Simulation summary

Task: estimate the scalar-relativistic CCSD(T) result for a pair of neutral N and K atoms in vacuum (lowest electronic state found, head-on collision, by centre-of-mass energy) (remark: not checked against measurements).
Answer: distance of closest approach (at 1000 eV) 0.3341 Å and distance of closest approach (at 3000 eV) 0.2023 Å

Q: What does scalar-relativistic MP2 give for a pair of neutral Na and P atoms in vacuum (lowest electronic state found, head-on collision, by centre-of-mass energy) (remark: not checked against measurements)?
A: The distance of closest approach (at 1000 eV) is 0.363 Å and the distance of closest approach (at 3000 eV) is 0.2232 Å.

Q: What does scalar-relativistic ωB97M-V give for a pair of neutral C and Pd atoms in vacuum (lowest electronic state found, head-on collision, by centre-of-mass energy) (remark: not checked against measurements)?
A: The distance of closest approach (at 1 eV) is 1.344 Å, the distance of closest approach (at 3 eV) is 1.284 Å, the distance of closest approach (at 10 eV) is 1.160 Å, the distance of closest approach (at 30 eV) is 0.998 Å, the distance of closest approach (at 100 eV) is 0.798 Å and the distance of closest approach (at 300 eV) is 0.615 Å.

Q: What does scalar-relativistic LDA give for a pair of neutral Ru and W atoms in vacuum (lowest electronic state found, head-on collision, by centre-of-mass energy) (remark: not checked against measurements; lacks spin-orbit coupling, which matters here)?
A: The distance of closest approach (at 1 eV) is 1.592 Å, the distance of closest approach (at 3 eV) is 1.559 Å, the distance of closest approach (at 10 eV) is 1.477 Å, the distance of closest approach (at 30 eV) is 1.344 Å and the distance of closest approach (at 100 eV) is 1.144 Å.